Calculated properties

When the reaction N-H* + Ru(cymene)(chd) → N-Ru(cymene)(chd·H)* (Ru(cymene)(chd) = (1,3-cyclohexadiene)(p-cymene)ruthenium) at a full inhibitor layer of acetic acid (bound by AcOH + NH2* → C2H3O2* + NH3; 4.3 per nm²), less one molecule per cell, on amorphous Si3N4 with 4.3 NH2 and 4.3 NH per nm² (1.16 nm² cell) is calculated with rev-vdW-DF2//r²SCAN+rVV10 (remark: not checked against measurements; a spectator ligand has slipped on or left its metal; its edge-sharing tetrahedra may be unusually reactive; one patch of a glass that a learned potential made; the slab has a lower form), the E(adsorbed products) − E(separated reactants) is 0.51 eV.
When the surface reaction chain-C6(ads) → 2 CCC(ads) on Mo(110) (chain-C6: a chain of bare carbon atoms) is calculated with optB88-vdW//rev-vdW-DF2 (remark: not checked against measurements), the ΔE_rxn (species adsorbed separately) is -0.18 eV.
When Ru(CO)2* dissociation to Ru(CO)* + CO* on CO-precovered Ru(0001) (7.9 CO nm⁻²) (1.02 nm² cell) is calculated with rev-vdW-DF2 (remark: this method puts whole depositions too far uphill; an adsorbed state may be short-lived), the ΔE_rxn (species adsorbed separately) is 0.05 eV.
We ran r²SCAN+rVV10//rev-vdW-DF2 on the decomposition SiHCl3* → SiHCl2* + Cl* over Ni-terminated δ-Ni2Si(100), indexed with b < a < c (remark: not checked against measurements) and found that its ΔE_rxn (species adsorbed separately) is -0.83 eV.
When C2H4_ads → CH2CH_ads + H_ads on silicon-terminated NbSi2(10-12) is calculated with rev-vdW-DF2 (remark: not checked against measurements), the ΔE_rxn (species adsorbed separately) is -0.17 eV.
We ran optB88-vdW//r²SCAN+rVV10 on the reaction PH2(tBu) → PH(tBu)* + H* (PH2(tBu) = (tert-butyl)phosphine) on amorphous HfO2 with 6.7 OH per nm² (1.19 nm² cell) (remark: not checked against measurements; one patch of a glass that a learned potential made) and found that its E(adsorbed products) − E(separated reactants) is 0.74 eV.
We ran optB88-vdW//rev-vdW-DF2 on the reaction Ta((CH3)3CNH)N* → Ta((CH3)3CN)N* + H* on N-terminated ε-TaN(10-11) (remark: this method puts whole depositions too far uphill) and found that its ΔE_rxn (species adsorbed separately) is -0.84 eV.
We ran optB88-vdW//r²SCAN+rVV10 on the reaction [C2F3O2]* + Hf(NMe2)4 → NMe2* + [C2F3O2]Hf(NMe2)3 (Hf(NMe2)4 = tetrakis(dimethylamido)hafnium) at a full inhibitor layer of CF3COOH (bound by CF3COOH + OH* → C2O2F3* + H2O; 3.4 per nm²), less one molecule per cell, on a-SiO2 with a surface OH coverage of 4.1 per nm² (1.45 nm² cell) (remark: not checked against measurements; one patch of a glass that a learned potential made; the slab has a lower form) and found that its E(adsorbed products) − E(separated reactants) is -1.48 eV.
When the reaction cyclo[CCHCHCHCH]* → CHCHCHCHC* on Si-terminated C54-TiSi2(111) is calculated with r²SCAN+rVV10//rev-vdW-DF2 (remark: not checked against measurements; the surface itself rearranges), the ΔE_rxn (species adsorbed separately) is -0.05 eV.
We ran rev-vdW-DF2 on the reaction Mo((CH3)3CN)* → Mo(CH3C(CH2)(CH3)N)* + H* on Si-terminated Mo3Si(110) (remark: this method puts whole depositions too far uphill) and found that its ΔE_rxn (species adsorbed separately) is 0.54 eV.
When Ir(111): cyclo[CH2CH2CH2CH2CHCH]* → cyclo[CH2CH2CH2CHCHCH]* + H* is calculated with rev-vdW-DF2 (remark: not checked against measurements), the ΔE_rxn (species adsorbed separately) is -0.57 eV.
We ran optB88-vdW//rev-vdW-DF2 on the reaction WO2I* → WOI* + O* on W(110) (remark: this method puts whole depositions too far uphill) and found that its ΔE_rxn (species adsorbed separately) is -1.03 eV.
We ran r²SCAN+rVV10//rev-vdW-DF2 on the dissociation of adsorbed CH2CNHCH2 into adsorbed CH2CNHCH and H on Rh(111) (remark: not checked against measurements; the slab's lower magnetic state isn't used) and found that its ΔE_rxn (species adsorbed separately) is 0.04 eV.
We ran RPBE//rev-vdW-DF2 on the decomposition of adsorbed Si(CH3)(OC(CH3)(CHC(CH3)(O))) to adsorbed SiOC(CH3)(CHC(CH3)(O)) and adsorbed CH3 on Cu(111) (remark: not checked against measurements) and found that its ΔE_rxn (species adsorbed separately) is 0.94 eV.
When the reaction CH2NH* → CH2N* + H* on Si-terminated tetragonal MoSi2(112) is calculated with optB88-vdW//rev-vdW-DF2 (remark: not checked against measurements), the ΔE_rxn (species adsorbed separately) is -0.22 eV.
We ran rev-vdW-DF2//r²SCAN+rVV10 on the reaction Cl* + H* → HCl(g) (recombinative desorption; both atoms leave one Si atom) with both atoms from the first of two neighbouring top atoms that aren't dimerised (SiH-Cl and SiH-H) on otherwise H-covered Si (001)-2×1 surface with +1.5% in-plane lattice strain (2.44 nm² cell) (remark: not checked against measurements) and found that its reaction energy to the separated products is 2.29 eV, its ΔEr to the adsorbed product state, prior to desorption is 2.01 eV and its desorption energy E_des (gaseous product) is 0.28 eV.
When SiClF2_ads → SiF2_ads + Cl_ads on silicon-terminated TaSi2(10-12) is calculated with RPBE//rev-vdW-DF2 (remark: not checked against measurements), the ΔE_rxn (species adsorbed separately) is 0.01 eV.
When the dissociation of adsorbed CH3CH(CH3)OH into adsorbed CH3C(CH3)OH and H on Co(0001) is calculated with optB88-vdW//rev-vdW-DF2 (remark: not checked against measurements), the ΔE_rxn (species adsorbed separately) is 0.32 eV.
We ran rev-vdW-DF2 on the reaction cyclo[C(CH)CCHCHCH]* → CHCCHCHCHC* on Pt(111) (remark: not checked against measurements) and found that its ΔE_rxn (species adsorbed separately) is -0.51 eV.
We ran HSE06-D3(BJ)//r²SCAN+rVV10 on the reaction Br* + H* → HBr(g) (recombinative desorption) at neighbouring atoms of two dimers in one row (Ge-Br and Ge-H) on otherwise H-covered Ge(001) with a (2×1) reconstruction (2.56 nm² cell) (remark: not checked against measurements) and found that its reaction energy to the separated products is 2.58 eV.
We ran optB88-vdW//r²SCAN+rVV10 on the reaction IMe → C5H8N2* (in which its C bonds to the surface's N; IMe = 1,3-dimethylimidazol-2-ylidene) on clean TiN(100) surface (1.16 nm² cell) (remark: not checked against measurements) and found that its E(adsorbed products) − E(separated reactants) is -1.23 eV.
When the reaction SiF* + H* → HF* + Si* on Si/Ti-terminated Ti5Si3(0001) is calculated with RPBE//rev-vdW-DF2 (remark: not checked against measurements; its magnetic state may differ from rev-vdW-DF2's; the program warned about an electronic state), the ΔE_rxn (species adsorbed separately) is 2.12 eV.
When the reaction Al(CH2CHCH2)(N(CH3)2)* → Al(N(CH3)2)* + CH2CHCH2* on Al/Rh-terminated RhAl(110) is calculated with r²SCAN+rVV10//rev-vdW-DF2 (remark: this method puts whole depositions too far uphill), the ΔE_rxn (species adsorbed separately) is -0.27 eV.
We ran HSE06-D3(BJ)//r²SCAN+rVV10 on the reaction F* + H* → HF(g) (recombinative desorption) at an atom of a step's edge and the lower terrace's nearest (Si-F and C-H) on otherwise H-covered 4H-SiC(000-1) with bilayer steps (2.62 nm² cell) (remark: not checked against measurements; a state with two lone dangling bonds may have a lower, spin-polarized form) and found that its reaction energy to the separated products is 5.11 eV, its ΔEr to the adsorbed product state, prior to desorption is 4.75 eV and its desorption energy E_des (gaseous product) is 0.36 eV.